Calculated properties

When a Se_Cl center (site 2 of 3) in triclinic MoSCl3 (space group No. 2) (site fraction 1/24) is calculated with r²SCAN+D3(BJ), the unit-cell parameter a is 6.403 angstrom, the b is 8.776 angstrom, the c-axis length is 9.641 angstrom, the average distance from the impurity site to the 2 nearest atoms is 2.455 angstrom and the change in average atomic volume is -0.034 %. When tetragonal Y-Au-Zn-Ga compound Y2AuZn3Ga4 (space group No. 115) is calculated with r²SCAN, the unit-cell parameter a is 4.152 angstrom and the c-axis length is 10.62 angstrom.